DFT results

Crystal	Symmetry	Case	Theory	Remark	Result
Si4Ge3Sn	P3m1	neutral Ge interstitial, 32-atom cell	PBE	-	density of states within about 0.4 eV of the Fermi energy 0.151 states/eV per atom
Co3NiSi8	No. 221	neutral Si vacancy, 24-atom simulation cell	LAK	-	density of states within about 0.4 eV of the Fermi energy 0.335 states/eV per atom
TaMoS2Se2	No. 156	-	r2SCAN+rVV10	doubtful	density of states within about 0.4 eV of the Fermi energy 0.340 states/eV per atom
LaB6	No. 221	substitutional Al on the B site, doped with 8.33% aluminum	PBE	-	density of states within about 0.4 eV of the Fermi energy 0.134 states/eV per atom
HfCo2	No. 227	-	PBEsol	-	density of states within about 0.4 eV of the Fermi energy 1.286 states/eV per atom
Ti5Nb2C3N4	R3m	-	LDA	-	density of states within about 0.4 eV of the Fermi energy 0.346 states/eV per atom
Li2AgSn	No. 216	-	rVV10	-	density of states within about 0.4 eV of the Fermi energy 0.259 states/eV per atom
C15 HfFe2	Fd-3m	Cu substituting for Fe, 1 in 16	r2SCAN	-	density of states within about 0.4 eV of the Fermi energy 0.589 states/eV per atom; spin polarization near the Fermi level -20.09 %; total spin moment per cell 26.67 Bohr magnetons; maximum atom-resolved spin moment 2.402 Bohr magnetons
PdAu2Cu5	No. 123	substitutional Ag on the Au site (next to 8 Cu and 4 Pd), sublattice concentration 1/8	PBE	-	density of states within about 0.4 eV of the Fermi energy 0.292 states/eV per atom
SrPtSi	No. 198	neutral Si vacancy, 24-atom simulation cell	WC	-	density of states within about 0.4 eV of the Fermi energy 0.414 states/eV per atom
Zr5C2N3	No. 166	neutral N vacancy (site 2 of 2), 40-atom simulation cell	PBE	-	density of states within about 0.4 eV of the Fermi energy 0.268 states/eV per atom
Ir3Te2Se4	Cm	-	PBEsol	-	density of states within about 0.4 eV of the Fermi energy 0.230 states/eV per atom; ΔE_mix vs. C2/m IrTe2 and C2/m IrSe2 -0.292 meV atom⁻¹
NbNBr	No. 156	-	PBE+D3(BJ)	-	density of states within about 0.4 eV of the Fermi energy 0.476 states/eV per atom
Fe2PtNi9	No. 164	-	PBE	-	density of states within about 0.4 eV of the Fermi energy 1.084 states/eV per atom; spin polarization near the Fermi level -57.04 %; maximum atom-resolved spin moment 2.930 Bohr magnetons
GeSi3C3Sn	No. 6	substitutional B on the C site (site 1 of 6), doped with 8.33% boron	PBE	-	density of states within about 0.4 eV of the Fermi energy 0.080 states/eV per atom
Si4CGe3	No. 160	neutral C antisite on the Si site (site 2 of 4), 32-atom simulation cell	LDA	-	density of states within about 0.4 eV of the Fermi energy 0.106 states/eV per atom
HfTiN2	P3m1	-	PBEsol	-	density of states within about 0.4 eV of the Fermi energy 0.346 states/eV per atom
NbV2WSi8	No. 47	-	PBE	-	density of states within about 0.4 eV of the Fermi energy 0.342 states/eV per atom
ZrTiSe4	-	substitutional Al on the Ti site in a sheet, +0.5% in-plane biaxial strain, 16.7% Al doping	GFN1-xTB (tight binding)	-	density of states within about 0.4 eV of the Fermi energy 0.869 states/eV per atom
Hf2CN	No. 2	substitutional Ti on the Hf site (next to 2 C and 4 N), sublattice concentration 1/16	LDA	-	density of states within about 0.4 eV of the Fermi energy 0.246 states/eV per atom
RbKSr6	No. 187	-	PBEsol	-	density of states within about 0.4 eV of the Fermi energy 1.159 states/eV per atom
Ru8Ge2BP	No. 107	-	r2SCAN	-	density of states within about 0.4 eV of the Fermi energy 0.832 states/eV per atom
Co2PtCu2Al5	No. 99	neutral Co vacancy (site 2 of 2), 40-atom simulation cell	PBEsol	-	density of states within about 0.4 eV of the Fermi energy 0.386 states/eV per atom; spin polarization near the Fermi level 0.66 %; total spin moment per cell 2.662 Bohr magnetons; maximum atom-resolved spin moment 0.477 Bohr magnetons
Te	P4/mmm	-	PBEsol	-	density of states within about 0.4 eV of the Fermi energy 0.570 states/eV per atom
TiNbRu2	P4/mmm	Ag substituting for Ti, under +1% of biaxial strain in the (001) plane, 25% Ag	TPSS	doubtful	density of states within about 0.4 eV of the Fermi energy 0.462 states/eV per atom
Fe3CoB4	No. 6	-	PW91	-	density of states within about 0.4 eV of the Fermi energy 0.736 states/eV per atom; spin polarization near the Fermi level -57.42 %; maximum atom-resolved spin moment 1.281 Bohr magnetons
rock-salt ZrN	Fm-3m	S substituting for N, 1 in 16	SCAN	-	density of states within about 0.4 eV of the Fermi energy 0.320 states/eV per atom
RhCo	No. 38	-1.2% biaxial strain in the (10-10) plane	PBEsol	-	density of states within about 0.4 eV of the Fermi energy 1.234 states/eV per atom; spin polarization near the Fermi level -3.42 %; maximum atom-resolved spin moment 1.852 Bohr magnetons
WB4	Immm	neutral W vacancy, under +1.5% of biaxial strain in the (001) plane, 40-atom cell	optB88-vdW	-	density of states within about 0.4 eV of the Fermi energy 0.195 states/eV per atom
AuZnGa	No. 157	substitutional Cu on the Au site (next to 6 Ga and 3 Zn), sublattice concentration 1/9	r2SCAN+SOC	-	density of states within about 0.4 eV of the Fermi energy 0.270 states/eV per atom
CuO	-	sheet	PBE+D3(BJ)	-	density of states within about 0.4 eV of the Fermi energy 0.443 states/eV per atom
SnGe7Si2	R3m	Ga substituting for Si (next to 4 Ge), 25% Ga	r2SCAN	-	density of states within about 0.4 eV of the Fermi energy 0.104 states/eV per atom